DFT results

Task: estimate the HSE06 hybrid DFT result for MgZn$_2$P$_2$ [P-3m1].
Answer: theoretical band-gap energy 1.26 eV